compound, space group, case, functional, remark, result
gaseous ReO(NH2), -, name: amidooxorhenium, ωB97X-D3(BJ), -, d(Re–O) 1.670 Å; d(Re–N) 1.899 Å; ∠N–Re–O 132 deg
Pt in place of one Ru atom 2.3 Å below the stepped Ru(10-15) surface, -, -, rev-vdW-DF2, -, Pt height above the topmost atoms of the clean surface -2.31 Å; Pt displacement from the ideal lattice site 0.03 Å; distance between Pt and the closest Ru atom 2.61 Å; QTAIM charge of Pt -0.43 e; Δr_max (host atoms) 0.06 Å
gas-phase bond fission of TaCl4 yielding TaCl3 + Cl, -, -, CCSD(T)//ωB97X-D3(BJ), not checked against measurements; a ground state's spin is unsure, D_0 4.26 eV
cubic tungsten mononitride (WN), Pm-3m, Ti(i) diffusion, r²SCAN, not checked against measurements; a lower path may be missing, "barrier to long-range 3D migration 6.30 eV; solution energy at the highest saddle point, relative to bulk Ti 3.70 eV"
the reaction Mo(N(CH3)2)(NH2)* → Mo(HN(CH3)2)(NH)* on Mo/N-terminated β-Mo2N(001), -, -, harmonic transition-state theory on optB88-vdW//rev-vdW-DF2, the same calculation in rev-vdW-DF2 missed its lab check on barriers, "decadic logarithm of the forward rate coefficient in s⁻¹ at 200 °C -7.2; decadic logarithm of the forward rate coefficient in s⁻¹ at 300 °C -3.5; decadic logarithm of the forward rate coefficient in s⁻¹ at 400 °C -0.8; log10(k_−1/s⁻¹), reverse step, T = 300 °C 3.9"
NH(ads) on W(110), -, 1.14 nm² cell, rev-vdW-DF2, "the surface itself rearranges; a forced packing, past saturation", φ (coverage 14.9 nm⁻²) 3.01 eV; mean atoms-in-molecules (Bader) net charge per adsorbate at 14.9 per square nanometre -0.93 e; φ (coverage 15.8 nm⁻²) 3.62 eV; mean atoms-in-molecules (Bader) net charge per adsorbate at 15.8 per square nanometre -0.90 e
amorphous Si3N4 with 4.3×10¹⁴ cm⁻² NH2 and 4.3×10¹⁴ cm⁻² NH, -, "reaction [C2F3O2]* + Ru(EtCp)2 → EtCp* + [C2F3O2]Ru(EtCp) (Ru(EtCp)2 = bis(ethylcyclopentadienyl)ruthenium) at a full inhibitor layer of CF3COOH (bound by CF3COOH + NH2* → C2O2F3* + NH3; 3.4 per nm²), 1.16 nm² cell, gas at 10 Pa", transition-state theory on rev-vdW-DF2//r2SCAN+rVV10, "not checked against measurements; a structure isn't fully relaxed; from a constrained structure, not a true saddle; its edge-sharing tetrahedra may be unusually reactive; one patch of a glass that a learned potential made; other bonds change too; the final products' energy is unknown; the slab has a lower form; with estimated vibrations", "log10(r_net / s⁻¹) per site at 150 °C, competing reactions neglected -62.7; log10(r_net / s⁻¹) per site at 250 °C, competing reactions neglected -51.0; log10(r_net / s⁻¹) per site at 350 °C, competing reactions neglected -43.0"
OH-terminated amorphous SiO2 (4.1 OH nm⁻²), -, "inhibitor layer of (tert-butyl)(dimethylamino)dimethylsilane (bound by SiMe2(tBu)(NMe2) + H* → SiC6H15* + C2H7N), 1.45 nm² cell", HSE06-D3(BJ)//r2SCAN+rVV10, r2SCAN+rVV10 missed its lab check on layers' densities and losses; one patch of a glass that a learned potential made; the slab has a lower form, stepwise reaction energy per added molecule for a coverage increase from 0 to 0.7 molecules/nm² -1.28 eV; stepwise reaction energy per added molecule for a coverage increase from 0.7 to 1.4 molecules/nm² -1.09 eV; stepwise reaction energy per added molecule for a coverage increase from 1.4 to 2.1 molecules/nm² -0.83 eV; stepwise reaction energy per added molecule for a coverage increase from 2.1 to 2.8 molecules/nm² -0.07 eV
"aqueous conversion of [La(C6H5O7)(H2O)6] (tricapped trigonal prismatic, singlet, ligand bound by 3 carboxyl O, protonated at alcohol O) to [La(C6H5O7)(H2O)6] (tricapped trigonal prismatic, singlet, ligand bound by 1 alcohol OH and 2 carboxyl O, protonated at coordinated alcohol O)", -, "ligand, in any protonation state: citrate", r2SCAN-D4/SMD//B3LYP-D4 with no outer waters, not checked against measurements, standard-state Gibbs free energy change (25 °C) -11.0 kJ mol⁻¹
silicon (Si), -, "interstitial N atom (N(i)), charge 0, spin 1/2, about Cs symmetry, nucleus: Si with 4 Si at 2.37 to 2.46 Å, 3.29 Å from the atom with the most spin", HSE, the isotropic part lacks core polarization, ²⁹Si Fermi contact term -95.0 MHz; ²⁹Si dipolar hyperfine coupling T (A∥ = a_iso + 2T) 3.92 MHz
InAs (space group F-43m) doped with 2.8×10²⁰ cm⁻³ Sn occupying 1.56% of the In sublattice, -, "periodic array of neutral dopants, at the undoped r2SCAN+rVV10 lattice, no spin-orbit coupling", TASK on r2SCAN geometries, not checked against measurements; the sampled k-points may miss some valleys, Fermi level relative to the conduction band minimum of the undoped host at the same electron concentration with a jellium background 1.133 eV
gaseous BClBr⁺, -, "singlet, cation of: bromochloroboron", ωB97X-D3(BJ), -, d(B–Cl) 1.613 Å; d(B–Br) 1.759 Å; ∠Br–B–Cl 180 deg